Simulation summary

Crystal; Functional; Result
Ge4As2Te7(0001)/In4Sn3O12(001) interface; r²SCAN+rVV10 with HSE06 band edges; "valence band offset ΔE_v (positive if lower in In4Sn3O12) 3.06 eV; conduction band offset ΔE_c (positive if lower in In4Sn3O12) 0.44 eV"
Lu2WO6(101)/KI(100) interface; r²SCAN+rVV10 with HSE06 band edges; "valence band offset ΔE_v (positive if lower in KI) -1.54 eV; conduction band offset ΔE_c (positive if lower in KI) -1.51 eV"